Calculated properties

## a-SiO2 slab with 4.1 surface OH per nm², reaction [C2H3O2]* + HfCp2Me2 → Me* + [C2H3O2]Hf(C5H5)2Me (HfCp2Me2 = bis(cyclopentadienyl)dimethylhafnium) at a full inhibitor layer of acetic acid (bound by AcOH + OH* → C2H3O2* + H2O; 3.4 per nm²), less one molecule per cell,, 1.45 nm² cell, gas at 10 Pa
transition-state theory on HSE06-D3(BJ)//r2SCAN+rVV10 results
remark: not checked against measurements; from a constrained structure, not a true saddle; one patch of a glass that a learned potential made; the slab has a lower form; the true top may be higher; with estimated vibrations
log10 of the forward rate constant from the adsorbed state (s⁻¹) at 250 °C: -5.3

## amorphous Si3N4 with 4.3 NH2 and 4.3 NH per nm², reaction N-[C6H12BO2]* + MoO2Cl2 → N-MoOCl2(O[C6H12BO2])* at a full inhibitor layer of pinacolborane (bound by HBpin + H* → BC6H12O2* + H2; 1.7 per nm²), 1.16 nm² cell, gas at 10 Pa
transition-state theory on rev-vdW-DF2//r2SCAN+rVV10 results
remark: not checked against measurements; its edge-sharing tetrahedra may be unusually reactive; one patch of a glass that a learned potential made; the slab has a lower form; with estimated vibrations
log10 of the forward rate constant from the adsorbed state (s⁻¹) at 400 °C: 2.1

## a-HfO2 slab with 6.7 surface OH per nm², reaction Hf(NMe2)4 → HfC8H24N4(H)* (in which the surface's O-H bond parts, with what it took from the surface in brackets; Hf(NMe2)4 = tetrakis(dimethylamido)hafnium) at a full inhibitor layer of butylamine (bound by BuNH2 + OH* → C4H10N* + H2O; 4.2 per nm²), less one molecule per cell,, 1.19 nm² cell, gas at 10 Pa
transition-state theory on rev-vdW-DF2//r2SCAN+rVV10 results
remark: not checked against measurements; from a constrained structure, not a true saddle; one patch of a glass that a learned potential made; the top may be a constrained point on the way into the layer; with estimated vibrations
log10 of the forward rate constant from the adsorbed state (s⁻¹) at 250 °C: -2.8

## amorphous Al2O3 with 7.2 OH per nm², reaction Mo(C6H6)2 → Mo(C6H6)* + C6H6 at a full inhibitor layer of acetylacetone (enol) (bound by Hacac + OH* → C5H7O2* + H2O; 3.6 per nm²), 1.11 nm² cell, gas at 10 Pa
transition-state theory on HSE06-D3(BJ)//r2SCAN+rVV10 results
remark: not checked against measurements; a higher saddle may lie on the way; from a constrained structure, not a true saddle; one patch of a glass that a learned potential made; the slab has a lower form; with estimated vibrations
log10 of the forward rate constant from the adsorbed state (s⁻¹) at 250 °C: -35.5